Simulation summary

PET-MAD-S 1.6 (machine-learned potential) predicts that a (100)-oriented surface of ordered Mg₀.₂Hg₀.₈Te (#119) (6.9 Å thick layer) has a surface energy of 0.2 J m⁻². PET-OMat-S (machine-learned potential) gives the (110) surface of NiCuAl2 (P4/mmm) (4.1 Å film) a surface energy of 1.3 J m⁻².